Task: estimate the GGA-PBEsol result for the (110) facet of Y4ZnAl (P4/mmm) (9.9 Å film).
Answer: work function 3.27 eV

Q: What does r²SCAN give for ordered Ti5Ge1.5Si1.5 (P-62m)?
A: The lattice constant a is 7.496 Å and the lattice constant c is 5.154 Å.

Q: What does vdW-DF give for Hf2FeIr2CoGa2 (P-4m2)?
A: The density of states within about 0.4 eV of the Fermi level is 0.394 states/eV per atom, the spin polarisation near the Fermi level is -2.22 % and the largest spin moment on one atom is 0.949 μB.

Q: What does DFT-LDA give for neutral N at an interstitial site in Ca3LaSn12 (P4/mmm) (32-atom cell)?
A: The density of states within about 0.4 eV of the Fermi level is 0.436 states/eV per atom.

Task: estimate the HSE result for P substituting for C in V4SnC2Se (P-6m2) (1 in 8).
Answer: density of states within about 0.4 eV of the Fermi level 0.389 states/eV per atom

Q: What does SCAN give for the (100) facet of AlB2P2As (I-4m2) (8.6 Å film)?
A: The computed band gap is 0.00 eV.

Task: estimate the rMS-RPBEl result for the (010) facet of ordered In0.2Al0.8As0.4Sb0.6 (Cm) (6.4 Å film) (remark: doubtful: it includes the strain energy of another functional's geometry).
Answer: surface energy 0.54 J/m²

Task: estimate the AM05 result for ZnGeSbP (I212121) (remark: doubtful: it includes the strain energy of another functional's geometry).
Answer: formation energy -0.03 eV per atom

Task: estimate the r²SCAN result for the (100) facet of RuCo2Ni3Al6 (P2/m) (6.0 Å film) (remark: doubtful: the cell isn't fully relaxed).
Answer: work function 4.80 eV

Q: What does HISS give for the (100) facet of K3OBr (P4/mbm) (10.9 Å film) (remark: doubtful: it includes the strain energy of another functional's geometry)?
A: The surface energy is 0.28 J/m².

Q: What does GGA-PBEsol give for the (110) facet of HfTiTaPd (P4mm) (11.4 Å film)?
A: The work function is 4.19 eV.

Q: What does HSE give for CaLaCuTe3 (Cmcm)?
A: The computed widest gap near the Fermi level is 1.292 eV and the computed gap between filled and empty levels is 1.292 eV.

Q: What does r²SCAN give for a Cd atom occupying an Al lattice site (next to 2 Ag and 10 Al) in Ag5Al6 (C2/m) (1 in 18)?
A: The density of states within about 0.4 eV of the Fermi level is 0.289 states/eV per atom.

Q: What does HSE give for the (110) surface of BaAg2SiSe2Te2 (Fmm2) (14.5 Å film)?
A: The electron affinity is 3.62 eV.

Q: What does HSE give for BaTb2PdO5 (P4/mbm)?
A: The computed gap between filled and empty levels is 3.911 eV and the largest spin moment on one atom is 5.886 μB.

Task: estimate the HSE result for a Si atom occupying a Ga lattice site in LaAuGa2 (R-3m) (1 in 16).
Answer: substitution energy 0.10 eV

Q: What does MS-B86bl give for LiRuF6 (P312)?
A: The largest spin moment on one atom is 2.129 μB.

Q: What does r²SCAN give for a Ba atom occupying a Sr lattice site in SrLaCu2As2 (P-3m1) (1 in 4)?
A: The lattice constant a is 4.202 Å, the lattice constant c is 8.736 Å, the mean distance from the doped site to its 12 nearest neighbours is 3.357 Å and the change in volume per atom is 1.653 %.

Task: estimate the DFT-LDA result for KTiPSe5 (C2/m).
Answer: computed smallest direct gap 0.940 eV

Task: estimate the r²SCAN result for the (001) facet of RbTiSe2 (C2/c) (8.3 Å film).
Answer: magnetic moment 0.25 μB per atom

Task: estimate the GGA-PBEsol result for a Cd atom occupying a Sn lattice site in CaZnSn (F-43m) (1 in 8).
Answer: density of states within about 0.4 eV of the Fermi level 0.243 states/eV per atom

Task: estimate the r²SCAN result for a neutral Hf vacancy (next to 4 Se and 2 Te) in a sheet of HfSeTe (27-atom cell).
Answer: height between the outermost atoms 4.110 Å, mean outward shift of the defect site's first shell of neighbours 0.319 Å and largest shift of a host atom 1.241 Å

Task: estimate the WC result for Sr2RuCuO6 (R3).
Answer: computed band gap 0.00 eV

Task: estimate the GGA-PBEsol result for the (11-20) facet of ScInSe2 (R3m) (5.7 Å film).
Answer: surface energy 0.60 J/m²